Computed values

Crystal	Space group	System	Functional	Remark	Result
orthorhombic Zn₂Sc	#74	on the lattice of TmZn2	r2SCAN	-	density of states within about 0.4 eV of the Fermi level 0.659 states/eV per atom; highest zone-centre vibration of the computed cell 192.4 cm⁻¹
orthorhombic Nb₆CN₅	#38	-	PBEsol	-	density of states within about 0.4 eV of the Fermi level 0.129 states/eV per atom; shear modulus (Hill average) 177.4 GPa; Young's modulus (Hill average) 444.6 GPa; Poisson's ratio (Hill average) 0.253; longitudinal speed of sound in a polycrystal 8.295 km/s; transverse speed of sound in a polycrystal 4.772 km/s
orthorhombic AgCd₃	#65	-	r²SCAN+SOC	-	density of states within about 0.4 eV of the Fermi level 0.303 states/eV per atom
tetragonal Fe₇MnN₂	#139	-	PBEsol	doubtful	density of states within about 0.4 eV of the Fermi level 1.030 states/eV per atom; spin polarisation near the Fermi level -5.32 %; shear modulus (Hill average) 106.9 GPa; Young's modulus (Hill average) 269.6 GPa; highest zone-centre vibration of the computed cell 778.1 cm⁻¹; largest spin moment on one atom 2.843 μB
monoclinic SnSc₂Te	#12	-	PBEsol	doubtful: it relaxed to a cell whose proportions differ from the given one's by over 8%	density of states within about 0.4 eV of the Fermi level 0.355 states/eV per atom; highest zone-centre vibration of the computed cell 224.1 cm⁻¹
trigonal Zr₄S₂Se₅Te	#156	-	HSE06	-	density of states within about 0.4 eV of the Fermi level 0.150 states/eV per atom
Lu2ZrP3	I4/mmm	-	MS-B86bl	-	density of states within about 0.4 eV of the Fermi level 0.252 states/eV per atom
trigonal BiCdAs	#156	-	HSE06	-	density of states within about 0.4 eV of the Fermi level 0.337 states/eV per atom
PbWS4	P1	-	optB88-vdW	-	density of states within about 0.4 eV of the Fermi level 0.498 states/eV per atom
trigonal Nb₃HfSi₂C₆	#156	-	r2SCAN	-	density of states within about 0.4 eV of the Fermi level 0.367 states/eV per atom
tetragonal RhCoTa₁₀	#139	-	BLYP	-	density of states within about 0.4 eV of the Fermi level 0.929 states/eV per atom
hexagonal Nb₂TiN₃	#186	-	HSE06	-	density of states within about 0.4 eV of the Fermi level 0.461 states/eV per atom
Rh4Cu	I4/m	-	LAK	-	density of states within about 0.4 eV of the Fermi level 1.207 states/eV per atom
NiRhCo8	P4/m	-	HSE03	-	density of states within about 0.4 eV of the Fermi level 0.451 states/eV per atom; spin polarisation near the Fermi level -53.55 %; largest spin moment on one atom 2.112 μB; energy of mixing from RhCo4 and NiCo4 in the I4/m structure 7.392 meV/atom
triclinic CuNiRuTa	#2	-	HSE06	-	density of states within about 0.4 eV of the Fermi level 0.209 states/eV per atom
trigonal SnRe₃S₆Se₂	#156	-	LDA	-	density of states within about 0.4 eV of the Fermi level 0.584 states/eV per atom
orthorhombic V₂Ta₃	#69	-	N12	-	density of states within about 0.4 eV of the Fermi level 1.534 states/eV per atom
ZrTa2GaC2	P63mc	-	r2SCAN	-	density of states within about 0.4 eV of the Fermi level 0.295 states/eV per atom
Ba3Ti2Se6	I4/mmm	-	PBEsol+SOC	doubtful	density of states within about 0.4 eV of the Fermi level 0.706 states/eV per atom; largest spin moment on one atom 0.227 μB
ZrV2O	Cmmm	-	HSE06	doubtful: it relaxed to a cell whose proportions differ from the given one's by over 8%	density of states within about 0.4 eV of the Fermi level 0.404 states/eV per atom; spin polarisation near the Fermi level -0.16 %; largest spin moment on one atom 0.642 μB
Ni2PtAg3Bi6	R-3	+1% biaxial strain in the (0001) plane, other dimensions held	optB88-vdW	-	density of states within about 0.4 eV of the Fermi level 0.417 states/eV per atom
La2LuZr3Ga4	C222	-	PBEsol	-	density of states within about 0.4 eV of the Fermi level 1.079 states/eV per atom; shear modulus (Hill average) 33.69 GPa; Young's modulus (Hill average) 88.37 GPa; highest zone-centre vibration of the computed cell 225.6 cm⁻¹; energy of mixing from LaLu2Ga2 and LaZr2Ga2 in the I4/mmm structure 20.16 meV/atom; Poisson's ratio (Hill average) 0.312
monoclinic AuPtSr₈	#12	-	HSE06	-	density of states within about 0.4 eV of the Fermi level 0.780 states/eV per atom; highest zone-centre vibration of the computed cell 123.9 cm⁻¹; energy of mixing from Sr4Pt and Sr4Au in the P2/m structure 1.136 meV/atom
orthorhombic GaPt₃	#69	-	r2SCAN	-	density of states within about 0.4 eV of the Fermi level 0.832 states/eV per atom; highest zone-centre vibration of the computed cell 188.6 cm⁻¹